Computed values

According to r2SCAN, Cl-doped Σ3 (112)[1-10] symmetric tilt grain boundary of fcc Ir (on an Ir site at a distance of 0.4 Å from the grain boundary plane, 1 solute atom per 0.72 nm² of boundary) (remark: this method missed its lab check) has a segregation energy from a substitutional site in bulk Ir (negative if bound) of -1.40 eV.